First-principles data

Crystal & Symmetry & Theory & Median energy of the optical transitions [eV] \\
\hline
AuGaSe$_2$ & P4$_2$/m, tetragonal & TASK & 6.965 \\
Ag3CuS2 & I41/a & GGA-PBEsol & 3.300 \\